NbC (space group P63/mmc), (10-10) surface, 12.8 Å film by DFT (PBEsol) -> density of states within about 0.2 eV of the Fermi level 0.492 states/eV per atom
Ge2PBr (space group Pmn21), sheet, 2 layers by DFT-LDA -> ionization energy 5.70 eV
C2MoTi (space group R-3m, rhombohedral), (11-20) slab, 9.1 Å film by WC (remark: doubtful: it includes the strain energy of another functional's geometry) -> surface energy 3.27 J/m2
GeN4SiSn (space group P21/m, monoclinic) by DFT (PBE) -> lattice constant a 8.214 Å, lattice constant b 3.145 Å, lattice constant c 8.309 Å
LuO4Ta (space group P2/c, monoclinic), (001) slab, 5.2 Å film by DFT (PBE) -> calculated band gap 3.31 eV
beta-InSe, atomically thin sheet, 3 layers by HSE06@PBE -> ionization energy 5.86 eV
CIY (space group C2/m, monoclinic), neutral Va_Y defect, 24-atom cell by PBE+D3(BJ) -> mean outward shift of the defect site's first shell of neighbours 0.115 Å, largest shift of a host atom 0.184 Å
In2GaAlO6 (space group R-3), (11-20) surface, 10.5 Å film by DFT (PBEsol) -> mean distance to the nearest neighbour 1.931 Å, distance between the film's outermost nuclei 9.806 Å, shortest distance between two atoms 1.808 Å
O4PbW (space group C2/c, monoclinic), neutral W_Pb defect, 24-atom cell by DFT-LDA -> mean outward shift of the defect site's first shell of neighbours -0.248 Å, largest shift of a host atom 0.966 Å
Ge2Si4W3 (space group C2/m, monoclinic), (010) slab, 6.9 Å film by RPBE -> work function 4.22 eV
zinc-blende AsIn, Mg_In defect, 25% Mg by r2SCAN meta-GGA (remark: doubtful) -> net spin moment of the cell 0.344 μB, largest spin moment on one atom 0.043 μB
HfSeTe (space group P3m1, trigonal), atomically thin sheet, 3 layers by DFT (PBE) (remark: doubtful) -> work function 4.90 eV
MoO12W3 (space group Pmm2, orthorhombic), F_O defect (site 5 of 5), 1 in 24 by DFT (PBE) -> lattice constant a 5.358 Å, lattice constant b 10.70 Å, lattice constant c 4.012 Å, change in volume per atom -0.089 %
Bi4GeSnTe8 (space group C2/m, monoclinic) by rev-vdW-DF2 -> lattice constant a 27.82 Å, lattice constant b 4.402 Å, lattice constant c 7.641 Å, density 7.301 g/cm³, mean distance to the nearest neighbour 3.067 Å, β of the conventional cell 95.39 °
4H-S2Sn (space group P63mc, hexagonal), atomically thin sheet, 2 layers by PBE+D3(BJ) -> cleavage energy 0.33 J/m2
Hf4ZrCN4 (space group Imm2) by r2SCAN meta-GGA -> density 12.29 g/cm³, mean distance to the nearest neighbour 2.252 Å, lattice constant a 3.222 Å, lattice constant b 4.550 Å, lattice constant c 16.10 Å, mean distance from N to its 6 nearest neighbours 2.279 Å
Co2GeSi (space group P21, monoclinic) by r2SCAN meta-GGA -> volume 11.3 Å³/atom
TaW3Se8 (space group P-6m2) by PBE+D3(BJ) -> lattice constant a 3.317 Å, lattice constant c 25.46 Å
O2Ru (space group P42/mnm, tetragonal), (001) slab, 15.5 Å film by DFT (PBEsol) -> density of states within about 0.2 eV of the Fermi level 0.492 states/eV per atom
Ti2S2Se (space group P-3m1) by PBE+D3(BJ) (remark: doubtful) -> density of states within about 0.2 eV of the Fermi level 0.674 states/eV per atom
Al6Co, (001)-cut slab, about 13 Å thick, with Cu for the outermost Al by DFT (PBE) -> mean distance to the nearest neighbour 2.488 Å, height between the outermost atoms 11.81 Å, distance from a replaced site to the nearest atom of the rest of the film 2.469 Å
GePd2Si (space group P4/mmm, tetragonal), (110) slab, 4.3 Å film by DFT (PBE) -> surface energy 0.64 J/m2
hexagonal GaTe (space group P63/mmc, hexagonal) by DFT-LDA -> density of states within about 0.2 eV of the Fermi level 0.025 states/eV per atom
W2GeSi3 (space group Amm2), neutral Si vacancy (next to 5 Si and 5 W), 36-atom cell by DFT (PBEsol) -> density of states within about 0.4 eV of the Fermi level 0.295 states/eV per atom
Br3Cs2I3Sn (space group Fmm2, orthorhombic), S_Br defect (site 2 of 2), 1 in 12 by DFT (PBE) -> mean distance from the doped site to its nearest neighbour 2.477 Å, change in volume per atom 1.541 %
CIn (space group P63/mmc, hexagonal), (0001) slab, 7.5 Å film by r2SCAN meta-GGA -> work function 4.48 eV
ReSiZr (space group P-62m, hexagonal) by SevenNet-0 (machine-learned potential) -> energy of formation -0.76 eV/atom
2H-Ge, (10-10) slab, 10.4 Å film, hydrogen-capped by HSE06 hybrid DFT -> calculated smallest direct gap 1.413 eV
CaHfMg4 (space group P-6m2, hexagonal), neutral Va_Mg defect (site 2 of 3), 36-atom cell by DFT (PBE) -> mean outward shift of the defect site's first shell of neighbours -0.104 Å, largest shift of a host atom 0.209 Å
SrPbNb2O6 (space group Fm-3m) by DFT-LDA -> elastic Debye temperature 431.3 K
Pb3S2Se (space group I4/mmm, tetragonal), P_S defect, 1 in 10 by SevenNet-l3i5 (machine-learned potential) -> substitution energy 1.24 eV
GaInO4Zn (space group R3m, rhombohedral), P_O defect (next to 1 Ga and 3 In), 1 in 16 by DFT (PBEsol) (remark: doubtful) -> substitution energy 6.34 eV